Relaxed structures from a DFT study of these cases:
- a 2-atom Ni cluster on Si(111), with one CH3 on each top Si atom
- a single Ni adatom on Si(111), with one CH3 on each top Si atom
- a 3-atom Ni cluster on Si(111), with one CH3 on each top Si atom
- a 4-atom Ni cluster on Si(111), with one CH3 on each top Si atom
- a 5-atom Ni cluster on Si(111), with one CH3 on each top Si atom
- a 6-atom Ni cluster on Si(111), with one CH3 on each top Si atom

They can include metastable forms and reference structures, such as a clean host or a free molecule. Learned potentials proposed many of the starting structures, and made any amorphous part.

A slab (C9H36Ni2Si54), relaxed in r2SCAN+rVV10 with the first 27 atoms held:
101
Lattice="11.531 0 0 -5.7655 9.9861 0 0 0 29.4" pbc="T T F"
H 1.919 1.111 2
H 5.762 1.111 2
H 9.606 1.111 2
H -0.003 4.44 2
H 3.841 4.44 2
H 7.684 4.44 2
H -1.925 7.769 2
H 1.919 7.769 2
H 5.762 7.769 2
Si 1.919 1.111 3.496
Si 5.762 1.111 3.496
Si 9.606 1.111 3.496
Si -0.003 4.44 3.496
Si 3.841 4.44 3.496
Si 7.684 4.44 3.496
Si -1.925 7.769 3.496
Si 1.919 7.769 3.496
Si 5.762 7.769 3.496
Si 3.841 0.002 4.28
Si 7.684 0.002 4.28
Si 11.528 0.002 4.28
Si 1.919 3.33 4.28
Si 5.762 3.33 4.28
Si 9.606 3.33 4.28
Si -0.003 6.659 4.28
Si 3.841 6.659 4.28
Si 7.684 6.659 4.28
Si 7.684 0 6.624
Si 11.491 0.022 6.615
Si 1.931 3.336 6.635
Si 5.756 3.322 6.628
Si 9.608 3.28 6.614
Si -0.011 6.648 6.626
Si 7.674 6.648 6.634
Si 3.831 6.655 6.627
Si -1.937 9.984 6.627
Si 0.016 2.227 7.429
Si 3.843 2.21 7.434
Si 7.675 2.215 7.416
Si -1.902 5.452 7.424
Si 5.754 5.544 7.403
Si 1.911 5.554 7.434
Si -3.913 8.939 7.431
Si 0.019 8.89 7.44
Si 3.833 8.87 7.415
Ni -2.009 7.712 7.644
Ni -3.726 6.739 9.593
Si 5.774 5.558 9.745
Si 0.02 2.241 9.785
Si 3.881 2.248 9.786
Si 7.716 2.254 9.762
Si -1.813 5.514 9.773
Si 1.963 5.573 9.785
Si 0.039 8.904 9.79
Si 3.886 8.887 9.761
Si -3.822 9.005 9.78
Si 5.805 1.141 10.571
Si 9.629 1.123 10.552
Si 1.954 1.187 10.618
Si 0.073 4.444 10.614
Si 3.882 4.464 10.583
Si 7.738 4.469 10.564
Si -1.878 7.807 10.576
Si 1.964 7.791 10.57
Si 5.812 7.797 10.567
C 5.802 1.146 12.478
C 9.631 1.115 12.457
C 1.957 1.16 12.52
C 0.048 4.441 12.516
C 3.883 4.469 12.486
C 7.708 4.46 12.469
C -1.885 7.793 12.485
C 1.954 7.779 12.476
C 5.786 7.772 12.472
H 10.252 0.305 12.842
H 10.023 2.055 12.85
H 4.764 7.712 12.849
H 2.57 0.334 12.887
H 6.415 0.333 12.87
H 0.947 1.032 12.911
H 4.79 1.019 12.866
H 8.622 0.983 12.851
H 2.365 2.087 12.926
H 6.198 2.085 12.868
H 0.654 3.626 12.914
H 4.487 3.65 12.879
H 8.261 3.603 12.858
H -0.971 4.316 12.886
H 2.869 4.357 12.873
H 6.689 4.405 12.854
H 0.44 5.38 12.912
H 4.289 5.405 12.872
H 8.168 5.368 12.864
H -1.357 6.919 12.873
H 6.342 6.916 12.857
H 2.564 6.963 12.867
H 0.938 7.652 12.855
H -2.907 7.765 12.866
H -1.396 8.686 12.88
H 2.348 8.715 12.876
H 6.241 8.678 12.88

A slab (C9H36Ni2Si54), relaxed in r2SCAN+rVV10 with the first 27 atoms held:
101
Lattice="11.531 0 0 -5.7655 9.9861 0 0 0 29.4" pbc="T T F"
H 1.919 1.111 2
H 5.762 1.111 2
H 9.606 1.111 2
H -0.003 4.44 2
H 3.841 4.44 2
H 7.684 4.44 2
H -1.925 7.769 2
H 1.919 7.769 2
H 5.762 7.769 2
Si 1.919 1.111 3.496
Si 5.762 1.111 3.496
Si 9.606 1.111 3.496
Si -0.003 4.44 3.496
Si 3.841 4.44 3.496
Si 7.684 4.44 3.496
Si -1.925 7.769 3.496
Si 1.919 7.769 3.496
Si 5.762 7.769 3.496
Si 3.841 0.002 4.28
Si 7.684 0.002 4.28
Si 11.528 0.002 4.28
Si 1.919 3.33 4.28
Si 5.762 3.33 4.28
Si 9.606 3.33 4.28
Si -0.003 6.659 4.28
Si 3.841 6.659 4.28
Si 7.684 6.659 4.28
Si 3.857 0.022 6.619
Si 1.928 3.335 6.628
Si 5.772 3.321 6.625
Si 9.628 3.271 6.621
Si 0.003 6.639 6.629
Si 7.677 6.639 6.637
Si 3.833 6.653 6.624
Si -5.741 9.974 6.633
Si 1.953 9.977 6.632
Si 0.029 2.204 7.429
Si 3.845 2.232 7.416
Si 7.69 2.209 7.417
Si -1.941 5.471 7.376
Si 1.92 5.546 7.422
Si 5.745 5.539 7.399
Si -3.803 8.874 7.424
Si 0.014 8.904 7.389
Si 3.87 8.865 7.416
Ni -1.347 7.374 8.493
Si 5.751 5.542 9.746
Si 0.003 2.232 9.783
Si 3.856 2.241 9.767
Si 7.693 2.23 9.762
Si -1.841 5.463 9.768
Si 1.94 5.565 9.775
Ni -3.748 6.694 9.767
Si 0.021 8.883 9.777
Si 3.874 8.875 9.76
Si -3.83 8.976 9.79
Si 5.768 1.116 10.538
Si 9.613 1.111 10.551
Si 1.93 1.17 10.596
Si 0.056 4.429 10.612
Si 7.703 4.435 10.576
Si 3.854 4.453 10.578
Si 1.948 7.784 10.557
Si 5.787 7.783 10.582
Si -1.925 7.836 10.668
C 5.773 1.102 12.443
C 1.956 1.119 12.497
C 9.623 1.101 12.457
C 0.053 4.401 12.514
C 3.865 4.447 12.48
C 7.687 4.402 12.481
C 1.965 7.764 12.463
C 5.777 7.774 12.488
C -1.807 7.714 12.562
H 2.564 0.281 12.846
H 6.407 0.297 12.821
H 10.252 0.293 12.837
H 4.766 0.948 12.836
H 6.152 2.044 12.843
H 10.012 2.042 12.85
H 2.601 6.96 12.837
H 0.949 0.999 12.899
H 8.617 0.961 12.856
H 2.38 2.036 12.91
H 8.222 3.53 12.862
H 0.644 3.566 12.893
H 4.471 3.626 12.864
H -0.965 4.292 12.894
H 2.853 4.333 12.872
H 6.668 4.367 12.87
H 0.471 5.323 12.921
H 8.168 5.297 12.881
H 4.273 5.381 12.87
H -1.26 6.823 12.872
H 6.314 6.903 12.867
H 0.96 7.609 12.857
H 4.76 7.747 12.882
H 2.344 8.705 12.864
H 6.267 8.666 12.883
H -2.815 7.65 12.977
H -1.311 8.589 12.984

A slab (C9H36Ni2Si54), relaxed in r2SCAN+rVV10 with the first 27 atoms held:
101
Lattice="11.531 0 0 -5.7655 9.9861 0 0 0 29.4" pbc="T T F"
H 1.919 1.111 2
H 5.762 1.111 2
H 9.606 1.111 2
H -0.003 4.44 2
H 3.841 4.44 2
H 7.684 4.44 2
H -1.925 7.769 2
H 1.919 7.769 2
H 5.762 7.769 2
Si 1.919 1.111 3.496
Si 5.762 1.111 3.496
Si 9.606 1.111 3.496
Si -0.003 4.44 3.496
Si 3.841 4.44 3.496
Si 7.684 4.44 3.496
Si -1.925 7.769 3.496
Si 1.919 7.769 3.496
Si 5.762 7.769 3.496
Si 3.841 0.002 4.28
Si 7.684 0.002 4.28
Si 11.528 0.002 4.28
Si 1.919 3.33 4.28
Si 5.762 3.33 4.28
Si 9.606 3.33 4.28
Si -0.003 6.659 4.28
Si 3.841 6.659 4.28
Si 7.684 6.659 4.28
Si 3.828 0.025 6.628
Si 7.691 0.038 6.632
Si 11.488 0.051 6.622
Si 1.926 3.338 6.629
Si 5.753 3.331 6.625
Si -1.923 3.361 6.633
Si 0.022 6.663 6.62
Si 3.836 6.674 6.625
Si 7.664 6.664 6.638
Si 3.838 2.23 7.425
Si -0.002 2.256 7.433
Si 7.686 2.255 7.419
Si 1.93 5.548 7.418
Si 5.744 5.543 7.402
Si -1.908 5.587 7.426
Si -3.922 8.904 7.374
Si 0.029 8.88 7.387
Si 3.832 8.891 7.418
Ni -1.977 8.519 8.507
Si 5.749 5.541 9.749
Si 0.01 2.219 9.787
Si 3.861 2.227 9.778
Si 7.698 2.254 9.763
Si -1.828 5.51 9.791
Si 1.946 5.549 9.769
Ni -3.768 6.722 9.783
Si 0.021 8.901 9.772
Si 3.851 8.883 9.763
Si -3.888 8.989 9.772
Si 1.926 7.768 10.539
Si 5.791 1.131 10.561
Si 9.607 1.119 10.554
Si 1.935 1.161 10.617
Si 0.058 4.417 10.6
Si 3.86 4.439 10.579
Si 7.714 4.453 10.586
Si 5.76 7.781 10.576
Si -1.855 7.728 10.659
C 1.912 7.78 12.444
C 9.601 1.131 12.461
C 1.911 1.177 12.52
C 5.778 1.157 12.468
C 7.701 4.447 12.492
C 0.022 4.47 12.502
C 3.864 4.459 12.481
C 5.738 7.789 12.482
C -1.902 7.902 12.551
H 5.407 2.113 12.839
H 9.22 2.08 12.841
H -0.402 5.415 12.845
H 1.273 6.986 12.835
H 2.917 7.636 12.846
H 1.532 8.732 12.822
H 1.334 0.334 12.903
H 8.973 0.332 12.858
H 5.133 0.37 12.862
H 6.781 1.007 12.871
H 10.61 0.991 12.854
H 2.922 1.107 12.924
H 1.457 2.095 12.897
H 3.286 3.623 12.88
H 7.19 3.567 12.886
H -0.587 3.659 12.905
H 1.027 4.383 12.917
H 4.882 4.379 12.868
H 8.718 4.45 12.888
H 7.194 5.336 12.872
H 3.428 5.384 12.861
H 5.22 6.914 12.88
H 6.757 7.779 12.872
H 5.234 8.678 12.865
H -2.419 8.813 12.853
H -2.445 7.053 12.972
H -0.897 7.916 12.974

A slab (C9H36Ni2Si54), relaxed in r2SCAN+rVV10 with the first 27 atoms held:
101
Lattice="11.531 0 0 -5.7655 9.9861 0 0 0 29.4" pbc="T T F"
H 1.919 1.111 2
H 5.762 1.111 2
H 9.606 1.111 2
H -0.003 4.44 2
H 3.841 4.44 2
H 7.684 4.44 2
H -1.925 7.769 2
H 1.919 7.769 2
H 5.762 7.769 2
Si 1.919 1.111 3.496
Si 5.762 1.111 3.496
Si 9.606 1.111 3.496
Si -0.003 4.44 3.496
Si 3.841 4.44 3.496
Si 7.684 4.44 3.496
Si -1.925 7.769 3.496
Si 1.919 7.769 3.496
Si 5.762 7.769 3.496
Si 3.841 0.002 4.28
Si 7.684 0.002 4.28
Si 11.528 0.002 4.28
Si 1.919 3.33 4.28
Si 5.762 3.33 4.28
Si 9.606 3.33 4.28
Si -0.003 6.659 4.28
Si 3.841 6.659 4.28
Si 7.684 6.659 4.28
Si 3.881 0.025 6.614
Si 7.683 0.002 6.622
Si -1.916 3.32 6.627
Si 1.91 3.335 6.634
Si 5.762 3.285 6.615
Si -3.832 6.65 6.636
Si 3.852 6.647 6.627
Si 0.009 6.654 6.628
Si -5.755 9.984 6.627
Si -0.001 2.209 7.433
Si 3.826 2.229 7.428
Si 7.695 2.216 7.415
Si -1.913 5.541 7.404
Si 5.748 5.458 7.43
Si 1.929 5.553 7.434
Si -3.774 8.938 7.426
Si 0.005 8.87 7.414
Si 3.818 8.889 7.434
Ni 5.845 7.722 7.637
Ni 7.562 6.727 9.572
Si -1.933 5.549 9.746
Si -0.04 2.244 9.784
Si 3.818 2.229 9.784
Si 7.658 2.25 9.761
Si 5.647 5.506 9.779
Si 1.879 5.566 9.785
Si -0.044 8.885 9.76
Si 3.805 8.895 9.784
Si -3.87 8.992 9.775
Si 5.745 1.12 10.551
Si 9.57 1.133 10.566
Si 1.885 1.174 10.614
Si 3.765 4.429 10.616
Si -0.038 4.458 10.584
Si 7.641 4.464 10.563
Si -1.972 7.793 10.561
Si 1.877 7.786 10.566
Si 5.715 7.786 10.576
C 5.752 1.124 12.457
C 9.586 1.128 12.472
C 1.897 1.15 12.515
C 3.786 4.445 12.517
C -0.042 4.455 12.486
C 7.675 4.456 12.469
C -1.952 7.771 12.466
C 1.874 7.78 12.473
C 5.726 7.78 12.486
H 6.374 0.319 12.85
H 6.14 2.069 12.842
H 8.24 3.601 12.845
H 2.517 0.332 12.884
H 10.205 0.313 12.85
H 0.888 1.016 12.909
H 4.742 0.991 12.85
H 8.579 1 12.873
H 2.296 2.083 12.917
H 9.987 2.064 12.864
H 0.562 3.632 12.872
H 4.401 3.633 12.908
H -1.056 4.337 12.873
H 2.778 4.334 12.922
H 6.664 4.396 12.876
H 0.365 5.387 12.881
H 4.194 5.388 12.886
H 8.138 5.366 12.853
H -1.395 6.915 12.851
H 6.259 6.907 12.866
H 2.49 6.967 12.861
H -2.968 7.716 12.861
H 0.863 7.653 12.862
H 4.707 7.755 12.877
H -1.485 8.677 12.856
H 2.27 8.718 12.867
H 6.217 8.672 12.879

A slab (C9H36Ni2Si54), relaxed in PBEsol with the first 27 atoms held:
101
Lattice="11.531 0 0 -5.7655 9.9861 0 0 0 29.4" pbc="T T F"
H 1.919 1.111 2
H 5.762 1.111 2
H 9.606 1.111 2
H -0.003 4.44 2
H 3.841 4.44 2
H 7.684 4.44 2
H -1.925 7.769 2
H 1.919 7.769 2
H 5.762 7.769 2
Si 1.919 1.111 3.496
Si 5.762 1.111 3.496
Si 9.606 1.111 3.496
Si -0.003 4.44 3.496
Si 3.841 4.44 3.496
Si 7.684 4.44 3.496
Si -1.925 7.769 3.496
Si 1.919 7.769 3.496
Si 5.762 7.769 3.496
Si 3.841 0.002 4.28
Si 7.684 0.002 4.28
Si 11.528 0.002 4.28
Si 1.919 3.33 4.28
Si 5.762 3.33 4.28
Si 9.606 3.33 4.28
Si -0.003 6.659 4.28
Si 3.841 6.659 4.28
Si 7.684 6.659 4.28
Si 7.682 0.001 6.618
Si 11.482 0.024 6.612
Si 1.929 3.336 6.632
Si 5.751 3.32 6.625
Si 9.605 3.273 6.611
Si -0.021 6.647 6.626
Si 7.671 6.648 6.639
Si 3.825 6.655 6.624
Si -1.944 9.978 6.627
Si 0.014 2.228 7.425
Si 3.838 2.207 7.429
Si 7.67 2.213 7.411
Si -1.914 5.448 7.417
Si 5.748 5.543 7.396
Si 1.905 5.555 7.428
Si -3.924 8.935 7.423
Si 0.017 8.891 7.432
Si 3.827 8.87 7.41
Ni -2.007 7.716 7.682
Ni -3.723 6.737 9.486
Si 5.771 5.559 9.733
Si 0.018 2.241 9.779
Si 3.882 2.252 9.778
Si 7.715 2.259 9.754
Si -1.803 5.518 9.761
Si 1.965 5.575 9.777
Si 0.038 8.906 9.777
Si 3.885 8.889 9.753
Si -3.816 9.011 9.767
Si 9.626 1.125 10.544
Si 7.739 4.481 10.54
Si -1.883 7.806 10.546
Si 5.82 7.798 10.541
Si 5.805 1.143 10.561
Si 1.953 1.194 10.609
Si 0.079 4.442 10.607
Si 3.88 4.465 10.577
Si 1.963 7.793 10.56
C 9.627 1.115 12.45
C 7.708 4.478 12.445
C 5.796 7.764 12.446
C 5.8 1.147 12.468
C 1.955 1.159 12.511
C 0.047 4.442 12.508
C 3.883 4.471 12.479
C -1.904 7.787 12.457
C 1.949 7.781 12.466
H 10.286 0.321 12.836
H 8.614 0.94 12.845
H 9.985 2.078 12.846
H 8.298 3.633 12.836
H 6.681 4.384 12.832
H 8.139 5.41 12.843
H -1.339 6.927 12.849
H 6.386 6.92 12.832
H 0.928 7.614 12.845
H -2.935 7.722 12.836
H 4.764 7.663 12.82
H 2.605 0.349 12.878
H 6.451 0.351 12.862
H 0.94 0.99 12.901
H 4.784 0.98 12.857
H 2.33 2.11 12.922
H 6.164 2.11 12.86
H 0.689 3.644 12.911
H 4.524 3.668 12.874
H -0.977 4.276 12.877
H 2.864 4.318 12.869
H 0.404 5.405 12.905
H 4.255 5.431 12.866
H 2.595 6.982 12.861
H -1.445 8.707 12.853
H 2.309 8.741 12.868
H 6.218 8.694 12.86

A slab (C9H36Ni2Si54), relaxed in rev-vdW-DF2 with the first 27 atoms held:
101
Lattice="11.531 0 0 -5.7655 9.9861 0 0 0 29.4" pbc="T T F"
H 1.919 1.111 2
H 5.762 1.111 2
H 9.606 1.111 2
H -0.003 4.44 2
H 3.841 4.44 2
H 7.684 4.44 2
H -1.925 7.769 2
H 1.919 7.769 2
H 5.762 7.769 2
Si 1.919 1.111 3.496
Si 5.762 1.111 3.496
Si 9.606 1.111 3.496
Si -0.003 4.44 3.496
Si 3.841 4.44 3.496
Si 7.684 4.44 3.496
Si -1.925 7.769 3.496
Si 1.919 7.769 3.496
Si 5.762 7.769 3.496
Si 3.841 0.002 4.28
Si 7.684 0.002 4.28
Si 11.528 0.002 4.28
Si 1.919 3.33 4.28
Si 5.762 3.33 4.28
Si 9.606 3.33 4.28
Si -0.003 6.659 4.28
Si 3.841 6.659 4.28
Si 7.684 6.659 4.28
Si 3.824 0 6.636
Si 7.683 0.002 6.631
Si 11.481 0.026 6.623
Si 1.929 3.337 6.644
Si 5.753 3.323 6.637
Si 9.606 3.273 6.622
Si -0.014 6.646 6.636
Si 7.669 6.648 6.647
Si 3.828 6.655 6.636
Si 0.015 2.229 7.45
Si 7.671 2.215 7.436
Si -1.905 5.442 7.445
Si 5.749 5.543 7.423
Si -3.926 8.948 7.448
Si 3.828 8.87 7.436
Si 3.84 2.212 7.454
Si 1.909 5.555 7.453
Si 0.02 8.893 7.46
Ni -2.015 7.713 7.686
Ni -3.721 6.736 9.576
Si 0.02 2.24 9.815
Si 3.882 2.25 9.814
Si 7.715 2.255 9.79
Si -1.802 5.508 9.801
Si 1.964 5.574 9.813
Si 5.769 5.556 9.772
Si 0.042 8.908 9.816
Si 3.883 8.889 9.79
Si -3.822 9.015 9.804
Si 5.805 1.143 10.606
Si 9.627 1.124 10.587
Si 3.879 4.464 10.619
Si 7.738 4.47 10.595
Si -1.875 7.809 10.599
Si 1.963 7.793 10.606
Si 5.812 7.801 10.594
Si 1.954 1.193 10.655
Si 0.08 4.44 10.653
C 5.8 1.149 12.523
C 9.63 1.115 12.502
C 3.882 4.47 12.532
C 7.709 4.468 12.51
C -1.895 7.792 12.519
C 1.95 7.779 12.522
C 5.79 7.771 12.51
C 1.957 1.157 12.566
C 0.047 4.441 12.564
H 2.594 0.34 12.934
H 6.438 0.346 12.919
H 10.278 0.316 12.889
H 4.784 0.996 12.914
H 8.618 0.954 12.899
H 6.175 2.105 12.916
H 10 2.072 12.898
H 8.285 3.618 12.903
H 4.511 3.661 12.928
H -0.977 4.29 12.934
H 2.864 4.333 12.923
H 6.684 4.392 12.9
H 4.267 5.423 12.92
H 8.154 5.393 12.905
H -1.348 6.923 12.913
H 6.368 6.92 12.896
H 2.584 6.973 12.917
H 0.929 7.625 12.901
H -2.926 7.746 12.899
H 4.762 7.688 12.89
H -1.421 8.701 12.918
H 2.322 8.731 12.925
H 6.229 8.692 12.921
H 0.942 1.003 12.959
H 2.345 2.099 12.979
H 0.676 3.637 12.971
H 0.416 5.398 12.962

A slab (C9H36Ni4Si54), relaxed in r2SCAN+rVV10 with the first 27 atoms held:
103
Lattice="11.531 0 0 -5.7655 9.9861 0 0 0 29.4" pbc="T T F"
H 1.919 1.111 2
H 5.762 1.111 2
H 9.606 1.111 2
H -0.003 4.44 2
H 3.841 4.44 2
H 7.684 4.44 2
H -1.925 7.769 2
H 1.919 7.769 2
H 5.762 7.769 2
Si 1.919 1.111 3.496
Si 5.762 1.111 3.496
Si 9.606 1.111 3.496
Si -0.003 4.44 3.496
Si 3.841 4.44 3.496
Si 7.684 4.44 3.496
Si -1.925 7.769 3.496
Si 1.919 7.769 3.496
Si 5.762 7.769 3.496
Si 3.841 0.002 4.28
Si 7.684 0.002 4.28
Si 11.528 0.002 4.28
Si 1.919 3.33 4.28
Si 5.762 3.33 4.28
Si 9.606 3.33 4.28
Si -0.003 6.659 4.28
Si 3.841 6.659 4.28
Si 7.684 6.659 4.28
Si -0.001 0.013 6.635
Si 3.862 0.012 6.625
Si 7.671 0.008 6.626
Si -1.924 3.334 6.625
Si 1.918 3.331 6.625
Si 5.765 3.305 6.625
Si -0.007 6.656 6.625
Si 3.832 6.651 6.636
Si 7.685 6.658 6.638
Si -0.003 2.238 7.425
Si 3.832 2.225 7.417
Si 7.697 2.223 7.417
Si -1.918 5.545 7.427
Si 1.904 5.542 7.425
Si 5.759 5.519 7.388
Si -3.825 8.896 7.389
Si 0 8.866 7.417
Si 3.828 8.886 7.39
Ni 5.794 7.746 8.354
Si 3.834 2.225 9.762
Si 7.698 2.225 9.762
Si -0.002 2.275 9.783
Si 5.768 5.45 9.76
Si -1.872 5.522 9.786
Si 1.876 5.518 9.783
Si -3.758 8.925 9.761
Si 0 8.864 9.762
Si 3.76 8.924 9.759
Ni 3.89 6.684 9.939
Ni 5.768 9.933 9.938
Ni 7.646 6.68 9.951
Si 5.766 1.109 10.54
Si 9.592 1.141 10.632
Si 1.933 1.154 10.63
Si 3.826 4.406 10.633
Si 7.722 4.405 10.633
Si -1.883 7.767 10.635
Si 1.879 7.753 10.63
Si 0.001 4.438 10.659
Si 5.766 7.767 10.776
C 5.765 1.109 12.445
C 1.969 1.153 12.532
C 9.569 1.158 12.534
C 3.819 4.378 12.535
C 7.702 4.37 12.535
C -1.854 7.777 12.538
C 1.86 7.785 12.532
C 0 4.437 12.552
C 5.764 7.766 12.682
H 6.404 0.315 12.836
H 4.758 0.952 12.834
H 6.132 2.059 12.836
H 2.528 0.289 12.899
H 10.129 0.303 12.92
H 0.954 1.086 12.928
H 8.551 1.109 12.924
H 2.439 2.053 12.932
H 10.038 2.064 12.923
H 4.368 3.519 12.926
H 8.245 3.511 12.933
H 0.605 3.614 12.936
H -1.015 4.324 12.936
H 2.799 4.331 12.922
H 6.674 4.319 12.901
H 4.279 5.288 12.921
H 8.152 5.281 12.933
H 0.409 5.372 12.937
H -1.304 6.917 12.925
H 2.426 6.94 12.928
H -2.873 7.721 12.924
H 0.846 7.742 12.93
H -1.385 8.682 12.929
H 2.329 8.7 12.899
H 6.123 6.808 13.064
H 4.755 7.934 13.063
H 6.414 8.555 13.065

A slab (C9H36Ni4Si54), relaxed in r2SCAN+rVV10 with the first 27 atoms held:
103
Lattice="11.531 0 0 -5.7655 9.9861 0 0 0 29.4" pbc="T T F"
H 1.919 1.111 2
H 5.762 1.111 2
H 9.606 1.111 2
H -0.003 4.44 2
H 3.841 4.44 2
H 7.684 4.44 2
H -1.925 7.769 2
H 1.919 7.769 2
H 5.762 7.769 2
Si 1.919 1.111 3.496
Si 5.762 1.111 3.496
Si 9.606 1.111 3.496
Si -0.003 4.44 3.496
Si 3.841 4.44 3.496
Si 7.684 4.44 3.496
Si -1.925 7.769 3.496
Si 1.919 7.769 3.496
Si 5.762 7.769 3.496
Si 3.841 0.002 4.28
Si 7.684 0.002 4.28
Si 11.528 0.002 4.28
Si 1.919 3.33 4.28
Si 5.762 3.33 4.28
Si 9.606 3.33 4.28
Si -0.003 6.659 4.28
Si 3.841 6.659 4.28
Si 7.684 6.659 4.28
Si 3.84 0.009 6.638
Si 7.704 0.013 6.625
Si 11.509 0.013 6.625
Si 1.919 3.333 6.626
Si 5.759 3.33 6.625
Si 9.605 3.309 6.625
Si 0.002 6.657 6.638
Si 3.839 6.657 6.626
Si 7.676 6.655 6.638
Si 0.006 2.227 7.418
Si 3.839 2.235 7.427
Si 7.674 2.226 7.417
Si -1.926 5.524 7.39
Si 1.93 5.543 7.43
Si 5.749 5.541 7.427
Si -3.87 8.89 7.39
Si 0.02 8.893 7.389
Si 3.841 8.867 7.418
Ni -1.92 7.77 8.338
Si 0.007 2.226 9.762
Si 7.674 2.225 9.76
Si 3.845 2.276 9.785
Si -1.927 5.449 9.762
Si 1.968 5.517 9.788
Si 5.712 5.521 9.784
Si -3.934 8.929 9.761
Si 0.083 8.925 9.761
Si 3.839 8.866 9.762
Ni -3.802 6.684 9.93
Ni -0.044 6.682 9.932
Ni -1.927 9.935 9.931
Si 9.606 1.11 10.54
Si 5.783 1.143 10.631
Si 1.909 1.157 10.629
Si 0.016 4.406 10.632
Si 7.65 4.405 10.628
Si 1.963 7.753 10.629
Si 5.723 7.766 10.631
Si 3.843 4.437 10.663
Si -1.924 7.766 10.766
C 9.604 1.111 12.445
C 1.87 1.151 12.531
C 5.8 1.163 12.534
C 0.023 4.378 12.535
C 7.669 4.376 12.53
C 1.978 7.787 12.531
C 5.695 7.77 12.534
C 3.841 4.434 12.556
C -1.927 7.77 12.672
H 8.958 0.322 12.835
H 10.609 0.946 12.837
H 9.244 2.064 12.835
H 1.316 0.283 12.895
H 5.24 0.309 12.919
H 2.885 1.088 12.929
H 6.817 1.115 12.927
H 1.395 2.047 12.932
H 5.33 2.069 12.919
H -0.531 3.523 12.926
H 7.13 3.516 12.931
H 3.243 3.605 12.938
H 1.043 4.327 12.921
H 4.856 4.331 12.942
H 8.697 4.331 12.898
H -0.432 5.291 12.921
H 7.214 5.286 12.925
H 3.421 5.365 12.941
H 1.407 6.946 12.928
H 5.145 6.91 12.919
H 2.992 7.739 12.933
H 6.714 7.714 12.921
H 1.514 8.705 12.897
H 5.226 8.674 12.927
H -2.279 6.81 13.055
H -0.921 7.948 13.057
H -2.586 8.553 13.05

A slab (C9H36Ni4Si54), relaxed in r2SCAN+rVV10 with the first 27 atoms held:
103
Lattice="11.531 0 0 -5.7655 9.9861 0 0 0 29.4" pbc="T T F"
H 1.919 1.111 2
H 5.762 1.111 2
H 9.606 1.111 2
H -0.003 4.44 2
H 3.841 4.44 2
H 7.684 4.44 2
H -1.925 7.769 2
H 1.919 7.769 2
H 5.762 7.769 2
Si 1.919 1.111 3.496
Si 5.762 1.111 3.496
Si 9.606 1.111 3.496
Si -0.003 4.44 3.496
Si 3.841 4.44 3.496
Si 7.684 4.44 3.496
Si -1.925 7.769 3.496
Si 1.919 7.769 3.496
Si 5.762 7.769 3.496
Si 3.841 0.002 4.28
Si 7.684 0.002 4.28
Si 11.528 0.002 4.28
Si 1.919 3.33 4.28
Si 5.762 3.33 4.28
Si 9.606 3.33 4.28
Si -0.003 6.659 4.28
Si 3.841 6.659 4.28
Si 7.684 6.659 4.28
Si 0.031 0.038 6.627
Si 5.808 3.207 6.614
Si -1.914 3.333 6.627
Si 1.928 3.327 6.629
Si 0.035 6.643 6.639
Si -3.81 6.657 6.643
Si 3.867 6.673 6.571
Si -1.859 9.956 6.631
Si 1.969 9.951 6.641
Si 5.766 5.478 7.266
Si 0.004 2.247 7.419
Si 3.809 2.163 7.406
Si 7.737 2.174 7.424
Si -1.891 5.543 7.424
Si 1.951 5.535 7.443
Si 0.047 8.848 7.435
Si -3.809 8.928 7.397
Si 3.913 8.866 7.433
Ni 6.058 7.487 8.212
Ni 4.702 3.951 8.546
Ni 3.806 6.302 8.805
Si -0.026 2.215 9.767
Si 3.849 2.178 9.813
Si 7.669 2.228 9.771
Si -1.866 5.519 9.774
Si 1.854 5.543 9.843
Si 5.769 5.539 9.845
Si -3.856 8.945 9.774
Si -0.017 8.861 9.779
Si 3.832 8.856 9.803
Ni -3.821 6.658 9.861
Si 1.897 1.149 10.58
Si 5.774 1.081 10.584
Si 9.585 1.109 10.556
Si -0.022 4.402 10.62
Si 3.783 4.444 10.621
Si 7.72 4.414 10.632
Si -1.914 7.775 10.625
Si 1.891 7.766 10.597
Si 5.751 7.816 10.671
C 1.926 1.129 12.48
C 5.801 1.077 12.489
C 9.627 1.101 12.461
C 0.022 4.42 12.519
C 3.937 4.434 12.517
C 7.766 4.365 12.537
C -1.851 7.786 12.53
C 1.955 7.765 12.502
C 5.772 7.814 12.579
H 2.946 0.992 12.844
H 10.647 0.98 12.827
H 4.97 4.277 12.828
H 1.315 0.314 12.871
H 5.183 0.271 12.888
H 9.026 0.283 12.863
H 6.816 0.945 12.868
H 5.417 2.02 12.881
H 9.233 2.037 12.862
H 1.546 2.067 12.888
H 7.24 3.493 12.928
H -0.557 3.595 12.936
H 3.319 3.643 12.946
H 1.05 4.328 12.874
H 8.793 4.335 12.908
H 7.291 5.261 12.943
H -0.386 5.355 12.906
H 3.598 5.39 12.919
H -2.373 6.916 12.932
H 1.35 6.955 12.912
H 2.98 7.63 12.851
H -0.823 7.771 12.897
H 6.802 7.768 12.936
H -2.337 8.678 12.929
H 1.583 8.707 12.908
H 5.24 6.945 12.968
H 5.303 8.715 12.979
